Simulation summary

Task: estimate the HSE06 + Boltzmann transport with a constant mean free path result for La₂CuGe₆ in Amm2 (r2SCAN-relaxed structure, b < a < c) (remark: the same calculation in r2SCAN missed its lab check; so anisotropic that a polycrystal's value can lie far from the mean).
Answer: single-band carrier concentration at 295 K from the absolute value of the mean R_H 0.587 ×10²² cm⁻³ and μ_H/λ at 295 K (mean free path λ in nm) 4.02 cm2/V·s

Task: estimate the GGA-PBEsol result for the band of the antisymmetric C-H stretch of CH3 bonded to N (the 3rd highest in wavenumber of 3 such; 2 modes per cell) at the reacting site after the step O-H* + O-Hf(C5H5)(NMe2)2* → (O)2Hf(C5H5)(NMe2)* + HNMe2 (earlier: HfCp(NMe2)3 binds at O-H and loses NMe2 as HNMe2) on amorphous SiO₂ with a surface OH density of 4.1 nm⁻² (computational cell 1.5 nm² in area) (remark: one small patch, and a learned potential made the glass; the product may have lower forms).
Answer: mean internuclear distance r of the bonds taking part in the stretch 1.109 angstrom

Q: What does r2SCAN+rVV10 give for the reaction Si-Si + H2O → Si-OH + H-Si of one molecule with one Si-Si bond in silicon-rich hydrogenated amorphous silicon nitride (SiN:H) with 13% H (modelled as Si52N56H16) (at one 2.5 Å bond picked as typical, with the attacked Si bonded to 3 N and 1 Si, and the leaving Si to 3 N and 1 Si at angles of 81°, 109° and 133° to the bond) (remark: this method missed its lab check on reaction energies; the glass is a bond-switching model; the attacked bond doesn't fully break)?
A: The Δ_rG at 25 °C and gas partial pressures of 1 bar each is 0.09 eV, the Δ_rG at 400 °C and gas partial pressures of 1 bar each is 0.76 eV and the Δ_rG at 900 °C and gas partial pressures of 1 bar each is 1.63 eV.

Q: What does r2SCAN+rVV10//rev-vdW-DF2 give for the reaction 2 MoOF4(g) + 3 H2(g) → Mo(s) + MoO2F2(g) + 6 HF(g) (remark: this method missed its lab check, putting depositions too far uphill)?
A: The E_elec(products) − E_elec(reactants) is 2.26 eV, the ΔG_rxn (200 °C, each gas at 1 bar) is 1.09 eV, the ΔG_rxn (300 °C, each gas at 1 bar) is 0.77 eV and the ΔG_rxn (400 °C, each gas at 1 bar) is 0.46 eV.

Task: estimate the ωB97M-V/C-PCM//B3LYP-D4 with no outer waters and a literature proton hydration energy result for the aqueous equilibrium [Ge(C2H4NO2)(OH)4]⁻ + H2O ⇌ [Ge(C2H4NO2)(OH)5]²⁻ + H⁺ (ligand, in any protonation state: glycinate) (remark: the same calculation in ωB97M-V/SMD missed its lab check).
Answer: acid dissociation exponent at 25 °C 21.8

Q: What does RPBE//r2SCAN+rVV10 give for the reaction La(py)* + pyridine(g) → La(py)2* (py = pyridine) at a top La atom (originally bonded to 9 F) on LaF3(0001) (1.33 nm² cell) (remark: not checked against measurements; a state may be metastable)?
A: The ligand-uptake reaction energy is 1.06 eV.

Q: What does PBEsol ΔSCF on r2SCAN+rVV10 geometries give for a Si atom (in SiH; bonded to H, and to 3 O of the surface) of reacted SiH2I2 (split into SiH (on O), H (on Al) and 2 × I (on Al)) on clean α-Al₂O₃(0001) (adsorbed at an areal density of 0.73/nm²) (remark: its lab check passed, but had no case like this; other products may be lower)?
A: The Si 2p3/2 BE (vs. E_vac of the adsorbate-free surface, one-point calibration to experiment) is 106.53 eV.

Q: What does r²SCAN give for an O atom (bonded to 2 In and 2 Zn; 2.68 Å from the defect) at an O vacancy (charge +2; the missing O was bonded to 1 In and 3 Zn; nearest metals Zn at 2.3 Å, Zn at 2.3 Å, Zn at 2.5 Å, In at 2.5 Å and Zn at 3.0 Å) in amorphous In-Zn oxide (In:Zn = 1:1) (remark: such values missed their lab check; a learned potential made the glass)?
A: The C_Q(¹⁷O) is -2.35 MHz and the quadrupolar asymmetry parameter η_Q is 0.87.

Q: What does r2SCAN+rVV10 give for the reaction O-H* + Hf(NMe2)4 → O-Hf(NMe2)3* + HNMe2 (Hf(NMe2)4 = tetrakis(dimethylamido)hafnium) at a full inhibitor layer of ethanol (bound by EtOH + OH* → C2H5O* + H2O; 3.4 per nm²) on amorphous MoO₃ with 4.1 OH/nm² (model of the native oxide on Mo) (1.46 nm² of surface per supercell) (remark: not checked against measurements; a structure isn't fully relaxed; may be too low, as electrons probably enter the slab's coarsely sampled conduction band; one patch of a glass that a learned potential made)?
A: The reaction energy before product desorption, relative to the separated reactants is -2.79 eV.

Q: What does DD-r2SCAN give for the (Hᵢ + Al_Zr) complex in HZO (HfZrO₄) in Pc (atomically ordered alloy, global-minimum geometry for each charge state q) (remark: not checked against measurements)?
A: The charge-state transition level (0/2-) referenced to the VBM is 4.79 eV, the pressure coefficient of ε(0/-2) − E_V is 8 meV/GPa and the d[E_C − ε(0/-2)]/dP is 6 meV/GPa.

Task: estimate the r²SCAN result for an In atom (bonded to 5 O; 2.72 Å from the defect) at interstitial H (charge -1; as H on metal; nearest metals Zn at 1.6 Å, Zn at 1.8 Å, In at 2.7 Å, In at 2.7 Å and Zn at 3.2 Å) in amorphous InGaZnO₄ (a-InGaZnO₄) (remark: not checked against measurements; a learned potential made the glass; usually not the lowest form at this charge; includes a lasting rearrangement of the glass; without the cell's charged background, about 0.2 eV higher per unit of positive charge; with the core hole its sign may differ).
Answer: initial-state ΔBE(In 1s) vs. the In mean in the defect-free film 0.24 eV and initial-state contribution to the In 1s binding energy shift, referenced to the same atom with no defect present -0.09 eV

Task: estimate the HSE06 on r2SCAN geometries result for a Ga atom (bonded to 4 O; 3.41 Å from the defect) at an O vacancy holding one H (charge +1; as H on metal; the missing O was bonded to 2 In and 1 Ga; nearest metals Ga at 1.8 Å, In at 2.2 Å, In at 2.4 Å, Ga at 3.4 Å and Zn at 3.5 Å) in amorphous mixed oxide of indium, gallium and zinc in the atomic proportions 3:1:2 (remark: such values missed their lab check; a learned potential made the glass).
Answer: C_Q(⁷¹Ga) -18.9 MHz

Task: estimate the RPBE//rev-vdW-DF2 result for the decomposition of adsorbed Mo(NH₃)(CO)₄ to adsorbed Mo(NH₃)(CO)₃ and CO over the Mo/N-terminated (001) surface of β-Mo₂N (remark: only an estimate, as no saddle converged).
Answer: activation energy (E_a) relative to the adsorbed reactant state 0.30 eV

Q: What does r2SCAN + Landauer transport give for interstitial H at the Σ11 (113)[1-10] symmetric tilt grain boundary in fluorite CoSi2 (GB solute coverage = 1.07 atoms nm⁻²) (remark: this method missed its lab check on pure metals' clean boundaries)?
A: The solute contribution to the specific grain boundary resistance is 0.21 fΩ m², the ASR (area-specific resistance) is 2.17 fΩ m², the mean reflection coefficient for electrons is 63.5 % and the area-normalised Landauer conductance, G/A is 0.2924 ×10¹⁵ S/m².

Task: estimate the r²SCAN result for Cu (fcc) sigma-3 (112)[1-10] symmetric tilt grain boundary containing Al (areal solute density 1/0.63 nm⁻²) (remark: only its sign was checked against measurements).
Answer: Rice-Wang strengthening energy per solute atom (positive = strengthening, negative = embrittling), solute in its most stable site on either fracture surface -0.08 eV and change in work of separation per unit area (solute at its most stable site on either fracture surface) -0.02 J/m2

Q: What does transition-state theory on r2SCAN+rVV10 (no better than guessing on published processes) give for the initial uptake of tetrakis(dimethylamido)hafnium after the inhibitor butanal (100 Pa; a full layer wherever it stays) on clean W(110) vs. amorphous HfO₂ with 6.7 OH/nm² (precursor gas at 10 Pa) (remark: this method missed its lab check on sticking probabilities; first steps on ideal surfaces, not a film's selectivity; one patch of a glass that a learned potential made; this approach missed its lab check on selectivity; uptake on HfO2 is rough; uptake on W(110) may be too high)?
A: The log10 of the uptake rate ratio of W(110) to HfO₂ at 150 °C is -17.8, the log10 of the uptake rate ratio of W(110) to HfO₂ at 250 °C is -16.5 and the log10 of the uptake rate ratio of W(110) to HfO₂ at 350 °C is -15.5.

Task: estimate the transition-state theory on optB88-vdW//r2SCAN+rVV10 result for the reaction Si2Cl6 → Si(SiCl3)Cl2* + Cl* at a full inhibitor layer of butanethiol (bound by BuSH → C4H9* + S* + ½ H2; 2.7 per nm²), less one molecule per cell, on clean tungsten (110) surface (at a gas pressure of 10 Pa, in a 1.48 nm² simulation cell) (remark: not checked against measurements; the product can fall back, so it assumes a further step that takes 1 s; with estimated vibrations).
Answer: log10 of the site-normalised net rate (s⁻¹) at 250 °C, parallel reactions not considered 4.1, log10 of the site-normalised net rate (s⁻¹) at 400 °C, parallel reactions not considered 2.3 and log10 of the site-normalised net rate (s⁻¹) at 550 °C, parallel reactions not considered -0.7

Task: estimate the transition-state theory on rev-vdW-DF2//r2SCAN+rVV10 result for MoO2Cl2 adsorbed on a full inhibitor layer of butylphosphonic acid (bound by BuPO3H2 + H* → PC4H10O3* + H2; 5.1 per nm²), less one molecule per cell, on Si(100) (2×1) reconstructed surface with every dimer atom capped by one H (1.18 nm² of surface per supercell) (remark: not checked against measurements; with estimated vibrations).
Answer: Arrhenius E_des for intact molecular desorption at 400 °C 0.59 eV, log10 of the first-order rate constant for molecular desorption in s⁻¹ at 250 °C 11.7 and log10 of the first-order rate constant for molecular desorption in s⁻¹ at 400 °C 13.0

Q: What does TASK on r2SCAN+rVV10 geometries give for a shorted capacitor of tetragonal (P4mm) BaTiO3 (001) between RuO2-ended SrRuO3(001) electrodes (17 cation planes thick, ending in BaO, at -3% biaxial strain, cubic perovskite SrRuO3 strained to fit the film, abrupt single-domain model) (remark: the same calculation in HSE06 missed its lab check; sensitive to the k-mesh; sensitive to spin; carriers spilled into the film in r2SCAN+rVV10, so barriers and fields reflect a pinned band edge, not the interface)?
A: The electron Schottky barrier height with polarization pointing away from the interface is 1.54 eV, the φ_Bn at the interface where P points from the film into the electrode is -0.04 eV, the p-type Schottky barrier with polarisation pointing away from the interface is 1.15 eV and the hole SBH at the interface on the head side of the polarization vector is 2.73 eV.

Q: What does ωB97X-D3(BJ) give for gaseous C6F5⁺ (singlet, cation of: pentafluorophenyl radical) (remark: a ground state's spin is unsure)?
A: The shortest C–C bond distance is 1.365 angstrom, the C-C bond length (max.) is 1.456 angstrom, the minimum C-F bond length is 1.290 angstrom and the longest C–F bond distance is 1.309 angstrom.

Q: What does PBEsol at r2SCAN's lattice give for interstitial H next to interstitial N in monoclinic HfO2 in P21/c (charge +2, C1 symmetry, local vibrational mode: the highest of 4, mainly a stretch of N-H) (remark: the structure may be metastable in r2SCAN)?
A: The harmonic vibrational wavenumber is 3064 cm^-1.

Q: What does ωB97M-V//r2SCAN+rVV10 give for the ligand transfer F* + SiHCl(CH3)2 → Cl* + SiHF(CH3)2, which hands Cl to a top In atom (originally bonded to 6 F) on (01-12) InF₃ surface (periodic surface cell, 1.17 nm² in area) (remark: r2SCAN+rVV10 missed its lab check on barriers)?
A: The E(TS) − E(adsorbed state) is 0.21 eV, the energy of the TS referenced to the separated reactants is -0.25 eV, the E_TS − E_products(ads) is 0.95 eV and the overall activation barrier including product desorption (maximum energy increase from any state to a subsequent one) is 0.49 eV.

Q: What does rev-vdW-DF2//r2SCAN+rVV10 give for WCl₅ on hydroxyl-covered rutile SnO₂ (110) with μ1-OH and bridging OH densities of 4.7 and 4.7 nm⁻², respectively (molecular adsorbate, areal density 0.78 nm⁻²) (remark: not checked against measurements; the gap nearly closes, so it's sensitive to the cell and method; depends on the slab's thickness; a bond of the surface opens)?
A: The adsorbate binding energy E_b (more negative = stronger binding) is -2.11 eV.

Q: What does rev-vdW-DF2//r2SCAN+rVV10 give for the reaction [C4H9S]* + ZrCl4 → Cl* + [C4H9S]ZrCl3* at a full inhibitor layer of butanethiol (bound by BuSH → C4H9S* + ½ H2; 5.6 per nm²), less one molecule per cell, on bare TiN(100) (1.78 nm² cell) (remark: not checked against measurements; in the adsorbed product the ligand only bridges to the surface; other bonds change too; the reference layer relaxed to a lower form)?
A: The reaction energy before product desorption, relative to the separated reactants is -0.73 eV.